[r2SCAN] orthorhombic VPd₂ (Cmcm): bulk modulus B = 176 GPa
[r2SCAN+rVV10] orthorhombic Nb₃Mn₂FeSi₃ (Amm2): formation energy = -0.6 eV atom⁻¹